## Zr at the Σ5 (001) twist grain boundary in fcc Rh, substituting for Rh 1.1 Å from the boundary plane, one solute atom per 0.72 nm²
r2SCAN meta-GGA results
remark: this method missed its lab check
segregation energy from a substitutional site in bulk Rh (negative if bound): -0.23 eV

## Rh(111)/Si-terminated 3C-SiC(111) coincidence interface containing Ru, one solute atom per 0.75 nm², matched at 4:3 surface cells, rotated by 30°, SiC strained by 0.7% and 0.7%
RPBE results
remark: not checked against measurements; an idealized interface, with no sites tried inside the SiC
segregation energy from a substitutional site in bulk Rh (negative if bound) (most stable site): 0.00 eV

## manganese at the coincidence-lattice interface of rhodium (111) with the oxygen-terminated (0001) face of α-quartz SiO<sub>2</sub>, most stable interstitial site, one solute atom per 0.81 nm², matched at 13:4 surface cells, rotated by 13.9°, SiO2 strained by -1.5% and -1.5%
r2SCAN meta-GGA results
remark: not checked against measurements; an idealized interface, with no sites tried inside the SiO2
segregation energy from a substitutional site in bulk Rh (negative if bound): -0.67 eV

## Cu segregant at the N-terminated Rh(111)/WC-type TaN(0001) coincidence interface, substituting on the most open Rh site, one solute atom per 1.00 nm², matched at 16:13 surface cells, rotated by 13.9°, TaN strained by 1.5% and 1.5%
r2SCAN meta-GGA results
remark: not checked against measurements; an idealized interface, with no sites tried inside the TaN
segregation energy from a substitutional site in bulk Rh (negative if bound): -0.08 eV

## Mn at the coincidence interface of Rh(111) with Ti(0001), one solute atom per 1.00 nm², matched at 16:13 surface cells, rotated by 13.9°, Ti strained by 1.6% and 1.6%
DFT (PBEsol) results
remark: not checked against measurements; an idealized interface, with no sites tried inside the Ti
segregation energy from a substitutional site in bulk Rh (negative if bound) (most stable site): 0.06 eV

## interfacial Ag in the Rh(111)/Si<sub>3</sub>N<sub>4</sub>(0001) coincidence interface (beta polymorph of Si<sub>3</sub>N<sub>4</sub>), one solute atom per 1.56 nm², matched at 25:3 surface cells, rotated by 30°, Si3N4 strained by 2% and 2%
RPBE results
remark: not checked against measurements; an idealized interface, with no sites tried inside the Si3N4
segregation energy from a substitutional site in bulk Rh (negative if bound) (most stable site): -0.92 eV